Q: What does HSE06 on r²SCAN+rVV10 geometries give for polar orthorhombic (Pca21) HfO2 with Mg on 6.25% of the cation sites and Mo on 6.25% of the cation sites (stress-free, one quasi-random Hf28Mg2Mo2O64 cell, uniform polarization reversal with oxygen crossing the cation planes, through Pbcm) (remark: not checked against measurements)?
A: The energy barrier for polarization reversal is 170.1 meV per formula unit.

Task: estimate the HSE06 on r²SCAN+rVV10 geometries result for Ca-Ti co-doped wurtzite GaN with 8.33% Ca and 8.33% Ti on the cation sites ((0001) epitaxial film, +2% biaxial strain, alloy modeled by one Ga₄₀Ca₄Ti₄N₄₈ SQS, polarization reversal of 48 formula units along the lowest path found without constraints) (remark: not checked against measurements).
Answer: energy barrier for polarization reversal 76.3 meV per formula unit